LiTlGe (P63mc) by MACE-MPA-0 (machine-learned potential) -> elastic constant C44 5.56 GPa
rhombohedral ZnSnSe2 (R3m, #160), 2D form, layer number N = 1 by PBE+D3(BJ) -> cleavage energy E_cl 0.36 J m⁻²
monoclinic Zn4CdMg3O8 (Pm, #6), neutral magnesium vacancy (site 3 of 3), 32 atoms/cell by PBE+U -> total spin magnetic moment of the cell 2 Bohr magnetons, largest local spin magnetic moment μ_spin 0.358 Bohr magnetons
orthorhombic ordered W0.5Mo0.5S2 (Pmmn, #59), 2D form, 2 monolayers by PBE+D3(BJ) -> cleavage energy E_cl 0.56 J m⁻²
MgZn2Te3 (P3m1), (11-20) surface, 6.7 Å film by vdW-DF-cx (remark: doubtful: it includes the strain energy of another functional's geometry) -> γ_surf 0.47 J m⁻²
BN (P-6m2), sheet, 4 layers by DFT-LDA (remark: doubtful) -> EA 2.00 eV [expt.: BN (cubic, F-43m): electron affinity -0.3 eV]
YInTeSe (R3m), (11-20) surface, 8.4 Å film by DFT (PBEsol) -> VBM depth below vacuum 4.15 eV
rhombohedral ZrMgN2 (R-3m, #166), (10-10) slab, 3.7 Å slab by DFT (PBE) -> mean nearest-neighbor separation 2.020 Å, vertical distance between the film's topmost and bottommost nuclei 3.140 Å, minimum nearest-neighbour distance 1.972 Å
orthorhombic germanium monotelluride (GeTe) (Ibam, #72), 2D form, layer number N = 1 by DFT-LDA -> VBM depth below vacuum 4.89 eV
monoclinic InSe (C2/m), sheet, 1 layer by MACE-MPA-0+D3(BJ) (machine-learned potential) -> cleavage energy E_cl 0.48 J m⁻²
rhombohedral BiSnSbTe4 (R3m, #160), 2D form, layer number N = 1 by r²SCAN+rVV10 (remark: doubtful) -> EA 4.30 eV
marcasite-type chromium diantimonide, (010) slab, 3.4 Å slab by DFT (PBE) (remark: not the ground state) -> work function 4.63 eV
NiSi2 (Fm-3m), (110) surface, 5.8 Å film by DFT (PBE) -> mean nearest-neighbor separation 2.338 Å, vertical distance between the film's topmost and bottommost nuclei 3.976 Å, minimum nearest-neighbour distance 2.312 Å
Ga2AlIn3Se6, 2D form by PET-MAD-S 1.6 (machine-learned potential) -> alloy formation energy referenced to the corresponding InGaSe2 and InAlSe2 sheets -2.675 meV/atom
GeCrTe3, 2D form by PW91 -> EA 4.71 eV
Ga3P2Sb (P3m1), (11-20) surface, 7.9 Å film by rSCAN -> EA 4.14 eV